Relaxed structures from a DFT study of the gas-phase reaction MoH2Cp2 + Si(OCH3)(OSiH3)3 → MoH2(CH3O)Cp + Si(OSiH3)3(cyclo[CHCHCHCHCH]); second reactant: a molecular model of a methoxy group, surface modeled: silica

They can include metastable forms and fragments. Learned potentials proposed many of the starting structures.

The reactants' complex (11 C, 24 H, 1 Mo, 4 O and 4 Si atoms, singlet), relaxed in ωB97X-D3(BJ):
44
pbc="F F F"
Mo 1.765 -0.895 -0.347
C 0.099 -2.483 -0.481
H -0.958 -2.224 -0.478
C 0.881 -2.785 0.665
H 0.52 -2.808 1.691
C 2.219 -3.037 0.253
H 3.045 -3.325 0.901
C 2.251 -2.902 -1.175
H 3.119 -3.073 -1.808
C 0.938 -2.551 -1.634
H 0.618 -2.417 -2.665
C 3.634 -0.202 -1.337
H 4.289 -0.881 -1.879
C 3.741 0.129 0.055
H 4.488 -0.233 0.758
C 2.727 1.093 0.329
H 2.54 1.555 1.296
C 2.002 1.348 -0.864
H 1.157 2.027 -0.957
C 2.551 0.546 -1.906
H 2.231 0.545 -2.945
H 0.273 -0.165 -0.469
H 1.339 -0.555 1.235
C -1.974 -0.697 1.916
H -2.332 -1.736 1.98
H -0.883 -0.681 2.068
H -2.464 -0.115 2.717
O -2.301 -0.191 0.631
Si -2.056 1.372 0.231
O -3.356 2.247 0.673
Si -4.968 1.939 0.721
H -5.676 3.224 0.932
H -5.279 1.016 1.844
H -5.42 1.321 -0.552
O -1.873 1.464 -1.367
Si -1.513 0.566 -2.691
H -1.616 -0.886 -2.417
H -0.158 0.905 -3.183
H -2.497 0.921 -3.746
O -0.778 2.014 0.983
Si -0.216 2.532 2.427
H -1.328 3.07 3.254
H 0.787 3.597 2.182
H 0.432 1.414 3.157
